Calculated properties

In2GaBSb4 [Pmm2]; DFT-PBEsol; electronic DOS in a window of about ±0.4 eV centered on the Fermi energy 0.099 states/eV per atom
tetragonal ScRhIn5 [#123]; HISS; electronic DOS in a window of about ±0.4 eV centered on the Fermi energy 0.264 states/eV per atom
ZrTa3Nb4 [P4/mmm]; BEEF-vdW; electronic DOS in a window of about ±0.4 eV centered on the Fermi energy 1.511 states/eV per atom
tetragonal LaYSc2Pt4 [#123]; vdW-DF3-opt2; electronic DOS in a window of about ±0.4 eV centered on the Fermi energy 0.689 states/eV per atom
4Hc-tantalum diselenide, Hf_{Ta} (site 1 of 2), 1 in 16; DFT (LDA) (remark: doubtful: the cells may differ in a second way, such as a distortion that only some of them made, so their differences needn't come from the stated change); electronic DOS in a window of about ±0.4 eV centered on the Fermi energy 0.637 states/eV per atom
cubic V2WFe [#225], Mn_{V}, 1 in 16; rev-vdW-DF2; electronic DOS in a window of about ±0.4 eV centered on the Fermi energy 0.902 states/eV per atom; spin polarisation of the electronic states near the Fermi level 15.58 %
triclinic Ge2SbSe3 [#2], V_{Ge}^{0} (3-fold site), 36-atom cell; r2SCAN+rVV10; electronic DOS in a window of about ±0.4 eV centered on the Fermi energy 0.260 states/eV per atom
Ca2AgGa3Al4 [C222], Si substituting for Ga (4-fold site), 1 in 9; DFT-r2SCAN; electronic DOS in a window of about ±0.4 eV centered on the Fermi energy 0.240 states/eV per atom
V6CoPd [Pm-3]; MS-B86bl; electronic DOS in a window of about ±0.4 eV centered on the Fermi energy 1.200 states/eV per atom
L10 VRh; optB88-vdW; electronic DOS in a window of about ±0.4 eV centered on the Fermi energy 1.107 states/eV per atom
monoclinic Hf5Zr7Fe2Ni2 [#5]; DFT-r2SCAN; electronic DOS in a window of about ±0.4 eV centered on the Fermi energy 0.972 states/eV per atom; spin polarisation of the electronic states near the Fermi level -9.68 %; highest spin moment of any atom 1.292 μ_B
triclinic YRu4As10P2 [#1]; DFT-PBEsol; electronic DOS in a window of about ±0.4 eV centered on the Fermi energy 0.348 states/eV per atom; excess enthalpy over a mechanical mixture of Im-3 YRu4P12 and Im-3 YRu4As12 9.209 meV atom⁻¹